harmonic transition-state theory on RPBE//rev-vdW-DF2 predicts that the dissociation step *Al(CH3)Cl2 → *AlCl2 + *CH3 on the (110) facet of RuAl terminated by both Al and Ru has a log10 of the forward rate constant in s⁻¹ at 200 °C of 8.8, a log10 of the forward rate constant in s⁻¹ at 300 °C of 9.4, a log10 of the forward rate constant in s⁻¹ at 400 °C of 9.8, a log10 of the site-normalized backward rate constant in s⁻¹ at unit coverages, 300 °C of 10.4 and a base-10 logarithm of the reactive sticking coefficient at 300 °C of 0.0.